Calculated properties

amorphous InGaZnO4 of low density (5.53 g/cm³), O atom (neighbours Ga at 1.84 Å (which has 4 O), Ga at 1.85 Å (4 O), Zn at 2.05 Å (5 O); 3.44 Å from the defect) at an O vacancy (charge 0; the missing O was bonded to 2 In and 1 Ga; nearest metals In at 1.5 Å, In at 2.0 Å, Ga at 2.9 Å, Ga at 3.2 Å and In at 3.2 Å) by r²SCAN with half a core hole (remark: such values missed their lab check; a learned potential made the glass) => shift in the O K-edge absorption threshold with respect to the same atom without the defect -0.31 eV, O K-edge XANES centroid shift (same atom, with defect minus without) -0.05 eV